Calculated properties

compound & symmetry & case & functional & remark & result \\
\hline
N2TaV & #44 & -4.5% axial strain along [010] at fixed cross-section & GGA-PBEsol & - & total energy per atom referenced to zero strain 58.99 meV/atom; uniaxial normal stress (compression negative) -45.30 GPa \\
Hf2SSe5Zr & #156 & biaxially strained by -0.8% in the (0001) plane & LDA & - & total energy per atom referenced to zero strain 1.230 meV/atom; average in-plane stress (tensile positive) -1.002 GPa \\
TiGeO4 & Pmmm & -1% uniaxial strain along [100] & PET-MAD-S 1.6 (machine-learned potential) & - & total energy per atom referenced to zero strain 1.300 meV/atom; uniaxial normal stress (compression negative) -4.240 GPa \\
InN3Sc2 & #139 & -1.5% (001) biaxial strain, out-of-plane dimension fixed & PET-MAD-S 1.6 (machine-learned potential) & - & total energy per atom referenced to zero strain 7.933 meV/atom; average in-plane stress (tensile positive) -7.542 GPa \\
AlGaP2 & #160 & -3.6% (0001) biaxial strain, out-of-plane dimension fixed & LDA & - & total energy per atom referenced to zero strain 38.91 meV/atom; average in-plane stress (tensile positive) -9.393 GPa \\
Ge7Si & #156 & -4.5% axial strain along [0001] at fixed cross-section & PET-OMAD-S (machine-learned potential) & - & total energy per atom referenced to zero strain 21.53 meV/atom; uniaxial normal stress (compression negative) -7.049 GPa \\
Fe5Mn & #10 & biaxially strained by +1% in the (010) plane & GGA-PBEsol & doubtful & total energy per atom referenced to zero strain 2.740 meV/atom \\
MoS3SeW & #8 & +3% (100) biaxial strain, out-of-plane dimension fixed & PET-OMat-S+D3(BJ) (machine-learned potential) & - & total energy per atom referenced to zero strain 25.60 meV/atom; average in-plane stress (tensile positive) 7.162 GPa \\
O6Si2Sn & #5 & biaxially strained by +2.4% in the (100) plane & GGA-PBEsol & - & total energy per atom referenced to zero strain 2.128 meV/atom; average in-plane stress (tensile positive) 1.239 GPa \\
Ge2SSe & - & atomically thin sheet, isotropic in-plane strain of +1% & r²SCAN & doubtful: it relaxed to a cell whose proportions differ from the given one's by over 8% & total energy per atom referenced to zero strain 1.309 meV/atom; average in-plane stress (tensile positive) 0.464 N/m \\
Ba2O9SrTi3 & #25 & -1% [010] uniaxial strain & GGA-PBE & - & total energy per atom referenced to zero strain 0.760 meV/atom; uniaxial normal stress (compression negative) -1.917 GPa \\
HfN5Ti2Zr2 & #160 & +1.5% (0001) biaxial strain, out-of-plane dimension fixed & MACE-MPA-0 (machine-learned potential) & - & total energy per atom referenced to zero strain 8.993 meV/atom; average in-plane stress (tensile positive) 8.387 GPa \\
rutile SnO2 & P42/mnm & +1.6% biaxial strain in the (001) plane & PET-MAD-S 1.6 (machine-learned potential) & - & total energy per atom referenced to zero strain 5.877 meV/atom; average in-plane stress (tensile positive) 4.734 GPa \\
face-centered cubic Pd & - & biaxially strained by -2% in the (001) plane & GFN1-xTB (tight binding) & - & total energy per atom referenced to zero strain -0.428 meV/atom; average in-plane stress (tensile positive) -0.756 GPa \\
GaInO6Zn3 & #160 & +3% axial strain along [0001] at fixed cross-section & PET-MAD-S 1.6 (machine-learned potential) & - & total energy per atom referenced to zero strain 8.451 meV/atom; uniaxial normal stress (compression negative) 7.475 GPa \\
O4TiV & #7 & biaxially strained by +3% in the (010) plane & PET-OMat-S (machine-learned potential) & - & total energy per atom referenced to zero strain 15.91 meV/atom; average in-plane stress (tensile positive) 7.828 GPa \\
BiSb3Se4Te2 & #6 & biaxially strained by +2.4% in the (001) plane & PBE+D3 & - & total energy per atom referenced to zero strain 7.383 meV/atom; average in-plane stress (tensile positive) 1.624 GPa \\
Zn2Ga3AlO8 & R-3m & +1.5% biaxial strain in the (0001) plane, other dimensions held & GGA-PBEsol & - & total energy per atom referenced to zero strain 5.985 meV/atom; average in-plane stress (tensile positive) 6.511 GPa \\
MoS2 & - & sheet, +2% biaxial strain in its plane & GGA-PBE & - & total energy per atom referenced to zero strain 9.744 meV/atom; average in-plane stress (tensile positive) 2.635 N/m \\
Al2NP & #160 & +0.5% [1-100] uniaxial strain & PET-OMAD-S (machine-learned potential) & - & total energy per atom referenced to zero strain 0.203 meV/atom; uniaxial normal stress (compression negative) 0.784 GPa \\
C3HfTa2 & #139 & +0.8% [100] uniaxial strain & MACE-MPA-0 (machine-learned potential) & - & total energy per atom referenced to zero strain 1.240 meV/atom; uniaxial normal stress (compression negative) 4.301 GPa \\
S2Zr & #164 & biaxially strained by -2.25% in the (0001) plane & GGA-PBEsol & doubtful: it includes the strain energy of another functional's geometry & total energy per atom referenced to zero strain 9.278 meV/atom \\
AlGa2N3 & #71 & -2% [100] uniaxial strain & PET-MAD-S 1.6 (machine-learned potential) & - & total energy per atom referenced to zero strain 5.271 meV/atom; uniaxial normal stress (compression negative) -9.642 GPa \\
MoS7SeW3 & #156 & +2% (0001) biaxial strain, out-of-plane dimension fixed & MACE-MPA-0+D3(BJ) (machine-learned potential) & - & total energy per atom referenced to zero strain 13.39 meV/atom; average in-plane stress (tensile positive) 5.620 GPa \\
Mg2STe & #156 & biaxially strained by +1% in the (11-20) plane & MACE-MPA-0+D3(BJ) (machine-learned potential) & - & total energy per atom referenced to zero strain 0.981 meV/atom; average in-plane stress (tensile positive) 0.582 GPa \\
Ge5Si4Sn & #119 & biaxially strained by -1.5% in the (001) plane & PET-OMAD-S (machine-learned potential) & - & total energy per atom referenced to zero strain 3.572 meV/atom; average in-plane stress (tensile positive) -1.740 GPa \\
Cd6S3Se2Te & #157 & -3% [1-100] uniaxial strain & Stillinger-Weber (force field) & - & total energy per atom referenced to zero strain 6.791 meV/atom; uniaxial normal stress (compression negative) -2.670 GPa \\
BiO4Sb & #65 & +0.8% [010] uniaxial strain & GGA-PBE & - & total energy per atom referenced to zero strain 0.489 meV/atom; uniaxial normal stress (compression negative) 1.605 GPa \\
1T'-MoTe2 & - & -2.4% (001) biaxial strain, out-of-plane dimension fixed & PBE+D3(BJ) & doubtful & total energy per atom referenced to zero strain 17.86 meV/atom \\
MgO2Zn & #156 & biaxially strained by +1.5% in the (0001) plane & GGA-PBE & - & total energy per atom referenced to zero strain 3.339 meV/atom; average in-plane stress (tensile positive) 2.827 GPa \\
hexagonal CdTe & - & biaxially strained by -3% in the (0001) plane & Stillinger-Weber (force field) & - & total energy per atom referenced to zero strain 11.66 meV/atom; average in-plane stress (tensile positive) -1.871 GPa \\
HfO6Sr2Ti & #38 & +3.6% shear, axes [001] and [100] & GGA-PBE & - & total energy per atom referenced to zero strain 4.241 meV/atom; shearing stress (τ) 2.814 GPa \\